DFT results

## cubic AlIr [Pm-3m, no. 221], chlorine-for-aluminum substitution
GGA-PBEsol results
remark: not checked against measurements; may not be converged with the cell's size
defect formation energy relative to the lowest-energy Cl site at the Ir-rich limit where a native defect becomes spontaneous: 0.10 eV
defect formation energy relative to the lowest-energy Cl site at the Al-rich limit where a native defect becomes spontaneous: 0.44 eV
defect formation energy relative to the lowest-energy Cl site, with chemical potentials halfway between their extremes: 0.27 eV

## wurtzite-structure GaN containing 8.33 at.% beryllium and 8.33 at.% tin relative to total cations, stress-free, one quasi-random Ga40Be4Sn4N48 cell, single domain
HSE results
remark: not checked against measurements
elastic constant C<sub>11</sub>: 353 GPa
elastic constant C<sub>12</sub>: 127 GPa
elastic constant C<sub>13</sub>: 96 GPa
elastic constant C<sub>33</sub>: 377 GPa
elastic constant C<sub>44</sub>: 96 GPa

## P21/c ZrO<sub>2</sub>, clamped to the polar phase's (111) plane at +2% biaxial strain, in its own lowest orientation
HSE06 on r2SCAN+rVV10 geometries results
remark: not checked against measurements
computed energy gap: 5.5 eV

## pseudomorphic cobalt on a bare TiN (100) surface
r2SCAN+rVV10 results
remark: this method missed its lab check on wetting; the reference is hcp Co, though this method puts fcc lower
ΔE<sub>f</sub> (ML 1) per atom vs. unstrained bulk metal, negative for wetting: 1.36 eV
energy per atom to add ML 2, referenced to strain-free bulk metal: -0.43 eV
energy per atom to add ML 3, referenced to strain-free bulk metal: 0.11 eV
energy per unit area to cover the bare substrate with one monolayer taken from the bulk metal: 2.44 J m⁻²

## baddeleyite-type HfO2, Tc substitutional on Hf, net spin 2 μB at charge +1 and 3 μB at charge 0
r²SCAN results
generalized coordinate change ΔQ, charge states +1/0: 3.38 amu^½ Å
maximum displacement of any atom between the q = +1 and q = 0 geometries: 0.34 angstrom

## gas-phase reaction Al(CH3CH(CH2)CH3)2(EtCp) → Al(CH3CH(CH2)CH3)(EtCp) + CH3CH(CH2)CH3
a collision-limit estimate on ωB97M-V//PBE0-D3(BJ) with Lindemann falloff results
remark: not checked against measurements
log₁₀ k<sub>ub</sub> (s⁻¹), upper bound at T = 300 °C and p(N<sub>2</sub>) = 100 Pa: -8.5

## rhombohedral indium gallium zinc oxide [R3m], point defect Ti<sub>In</sub>
DD-RSH-CAM results
remark: less sure for a partly filled d or f shell; the host's gap may be too wide; this method missed its lab check
(+/0) thermodynamic transition level above the valence band edge: 3.87 eV
(+/0) thermodynamic transition level below the conduction band edge: 0.60 eV

## perovskite CdTiO3, stress-free, space group Pna21, pseudocubic axes a ≤ b ≤ c
PBEsol on r2SCAN+rVV10 geometries results
remark: this method missed its lab check
a-axis high-frequency permittivity ε<sub>∞</sub>: 7.22
ε<sub>∞</sub> (E ∥ b): 7.22
electronic (ion-clamped) permittivity along c: 6.98

## cubic titanium nitride [Fm-3m], vacancies created by randomly removing N atoms, 5.8 per 100 lattice sites, or 12% of the N sites
GGA-PBEsol results
typical nearest-neighbor distance d(N–N): 2.96 angstrom
typical distance d(N–Ti) to the closest Ti atom: 2.05 angstrom
typical nearest-neighbor distance d(Ti–Ti): 2.89 angstrom

## CH<sub>3</sub>C(CH<sub>3</sub>)OH* → CH<sub>3</sub>C(CH<sub>2</sub>)OH* + H* on Mo(110)
harmonic transition-state theory on r2SCAN+rVV10//rev-vdW-DF2 results
remark: the same calculation in rev-vdW-DF2 missed its lab check on barriers
log10(k<sub>1</sub>/s⁻¹), forward step, T = 200 °C: 10.8
log10(k<sub>1</sub>/s⁻¹), forward step, T = 300 °C: 11.2
log10(k<sub>1</sub>/s⁻¹), forward step, T = 400 °C: 11.5
log10 of the site-normalized backward rate constant in s⁻¹ at unit coverages, 300 °C: 2.3

## orthorhombic strontium copper oxide (Sr<sub>2</sub>Cu<sub>2</sub>O<sub>5</sub>) [Pbam], r2SCAN structure, axes c < a < b
r2SCAN + SOC results
remark: it has a gap, or nearly one, in some functional, so may be no metal
ρλ along the a axis at constant λ: 78.5 ×10⁻¹⁶ Ω m²
product of bulk resistivity and electron mean free path for current along b, with constant mean free path: 138 ×10⁻¹⁶ Ω m²
ρ₀λ product along c (constant mean free path approximation): 29.9 ×10⁻¹⁶ Ω m²
resistivity scaling figure of merit ρλ (constant-λ approximation, from orientation-averaged σ): 56.1 ×10⁻¹⁶ Ω m²

## monoclinic ordered In<sub>0.125</sub>Al<sub>0.875</sub>N [Cm], point defect B<sub>In</sub>, an ordered alloy
HSE results
remark: a charge may not be stable
highest stable charge state: 2 e
lowest stable charge state q: 0.00 e

## tetragonal (P42/nmc) Hf<sub>0.5</sub>Zr<sub>0.5</sub>O<sub>2</sub>:Sr with Sr at a cation-site fraction of 3.12% and compensating V_O at an O-site fraction of 1.56%, clamped to the polar phase's (001) plane at 0% biaxial strain, in its own lowest orientation, one quasi-random Zr16Hf15SrO63 cell
r2SCAN+rVV10 results
remark: the tetragonal cell is distorted, and is tetragonal only on average
V per cation: 33.83 Å3
mean in-plane stress (tensile positive): 0.0 GPa

## dissociative electron attachment to gas-phase YHCl<sub>2</sub> yielding YCl<sub>2</sub>⁻ + H
ωB97M-V//ωB97X-D3(BJ) results
remark: not checked against measurements
thermodynamic threshold energy at 0 K: 1.49 eV

## β-Si3N4(0001) with 6.0 NH2 and 6.0 NH per nm², etch step (*N)2(*NH)SiF + NH3(g) → (*N)2SiF(NH2)···*NH2 (NH3 adding across the Si-N back bond (to *NH)), 1.50 nm² cell
HSE06-D3(BJ)//r2SCAN+rVV10 with a CCSD(T) cluster correction results
remark: not checked against measurements
E<sub>ads</sub> of the reactant (negative if bound): -0.32 eV
reaction energy from separated reactants to product: 1.39 eV

## dissociation of adsorbed Al(CH<sub>3</sub>CH(CH<sub>2</sub>)CH<sub>3</sub>)F into Al(CH<sub>3</sub>CH(CH<sub>2</sub>)CH<sub>3</sub>)* and F* on Al-terminated γ-TiAl(110)
optB88-vdW//rev-vdW-DF2 results
remark: this method puts whole depositions too far uphill
reaction energy relative to isolated adsorbed species, without coadsorbate interactions: 0.32 eV